Calculated properties

According to r2SCAN, B on Si's site next to F on O's site in α-quartz SiO2 in P3221 (charge 0, C1 symmetry, local vibrational mode: the 2nd highest of 5) (remark: its lab check passed, but had no case like this) has a harmonic wavenumber of 1334 cm-1 and a harmonic wavenumber (¹⁰B in place of ¹¹B at the defect's B) of 1371 cm-1.
At the HSE06 at r2SCAN's lattice level, Ba on Hf's site next to N on O's site in monoclinic HfO2 in P21/c (charge +3, at a 3-fold site of O, C1 symmetry, local vibrational mode: the 2nd highest of 2, mainly a stretch of O-N) (remark: its lab check passed, but had no case like this) shows a harmonic wavenumber of 1336 cm-1.
At the PBEsol at r2SCAN's lattice level, interstitial C next to interstitial H in 4H-SiC in P63mc (4H polytype, charge +1, Cs symmetry, local vibrational mode: the 2nd highest of 6, mainly a stretch of C-C) shows a harmonic wavenumber of 1529 cm-1.
At the PBEsol level, the band of the O-H stretch of OH bonded to Si (one mode per cell) at the reacting site after the step O-H* + HfCl4 → O-HfCl3* + HCl on Si(100)-(2×1), with one OH and one H on each dimer, and every OH on the same side of the row (1.2 nm² cell) (remark: the product may have lower forms) shows a harmonic wavenumber of 3688 cm-1.
According to RPBE at r2SCAN's lattice, a Ta-on-Hf substitution complexed with a native O interstitial in ordered Hf$_{0.5}$Zr$_{0.5}$O$_{2}$ in Pc (polar orthorhombic phase, Hf and Zr in alternate (001) planes, charge +1, at a 3-fold site of O, C1 symmetry, local vibrational mode: the only one, mainly a stretch of O-O) (remark: its lab check passed, but had no case like this) has a harmonic wavenumber of 904 cm-1.
According to r2SCAN+rVV10, the band of the bend of OH bonded to two Al (the highest in wavenumber of 5 such; one mode per cell) at the reacting site after the step O-H* + MoCl5 → O-MoCl4* + HCl on OH-terminated α-Al$_{2}$O$_{3}$(0001) with 15.3 bridging OH nm⁻² (lateral cell size 1.4 nm²) (remark: such values missed their lab check in r2SCAN+rVV10; the product may have lower forms) has a harmonic wavenumber of 966 cm-1 and a harmonic wavenumber with D in place of H of 736 cm-1.
According to RPBE at r2SCAN's lattice, a Si-on-Y substitution in cubic yttria (charge +1, C2 symmetry, local vibrational mode: the highest of 4) (remark: its lab check passed, but had no case like this) has a harmonic wavenumber of 756 cm-1.
At the rev-vdW-DF2 level, the band of the symmetric C-H stretch of CH3 bonded to Si (2 modes per cell) at the reacting site after the step N-H* + SiMe2(NMe2)2 → N-SiMe2(NMe2)* + HNMe2 on β-Si$_{3}$N$_{4}$(0001) with 6.0 NH$_{2}$/nm² and 6.0 NH/nm² (lateral cell size 1.5 nm²) (remark: such values missed their lab check in r2SCAN+rVV10; the product may have lower forms) shows a harmonic wavenumber (intensity-weighted mean) of 2925 cm-1.
At the r2SCAN+rVV10 level, a gain peak (mostly the antisymmetric stretch of H bonded to Ge and Si) in the infrared difference spectrum (after less before, reacting groups only, field normal to the surface, 20 cm-1 line width) of the step SiH3* → SiH* + H2(g) (at two bonded surface atoms (Ge-SiH3 and Ge-H)) on otherwise H-covered Ge(110) (1.4 nm² cell) (remark: the product may have lower forms) shows a harmonic wavenumber of 1266 cm-1.
According to r2SCAN, B on Si's site next to interstitial H in HfSiO4 in I41/amd (charge 0, C1 symmetry, local vibrational mode: the 4th highest of 4, shared by the defect's B and H, in a phonon gap) (remark: its lab check passed, but had no case like this) has a harmonic wavenumber of 724 cm-1 and a harmonic wavenumber (¹⁰B in place of ¹¹B at the defect's B) of 739 cm-1.